Computed values

## Ca2Pt2In in C2/c, (100)-oriented surface, 9.7 Å film
HSE06 results
calculated electronic band gap: 0.00 eV

## SrGe2I6 in C2/m, isolated sheet, 1 layer
r2SCAN+rVV10 results
calculated electronic band gap: 2.65 eV

## IrRhSn in Pnma
HSEsol+SOC results
calculated electronic band gap: 0.00 eV

## Mn2As in F-43m, (110) surface, 3.9 Å film
LDA results
remark: doubtful
calculated electronic band gap: 0.00 eV

## YPd6Zn5 in Cmmm, (010)-oriented surface, 18.5 Å film
r²SCAN results
calculated electronic band gap: 0.00 eV

## TiPtO4 in I41md, (100)-oriented surface, 9.7 Å film
HSE12+SOC results
remark: doubtful: the k-points may have missed a band edge, or a crossing of bands
calculated electronic band gap: 0.29 eV

## Hf2Co3Ge, slab model of the (10-10) surface, about 9 Å thick (on the ordered crystal's own axes), with Cu for the outermost Co
HISS results
calculated electronic band gap: 0.00 eV

## TiAuAl in F-43m
HSE06 results
calculated electronic band gap: 1.07 eV

## ordered AgGaS0.5Se1.5 in C2, (100)-oriented surface, 16.3 Å film
HSE06 results
calculated electronic band gap: 2.07 eV

## Zr5Ru4Cu in P4/mmm, (110)-oriented surface, 6.8 Å film
r²SCAN results
calculated electronic band gap: 0.00 eV

## Ta4Nb5Rh in P4/mmm
HSE06 results
calculated electronic band gap: 0.00 eV

## Y2RhSi2 in P4/mbm, (100)-oriented surface, 6.5 Å film
r²SCAN results
calculated electronic band gap: 0.00 eV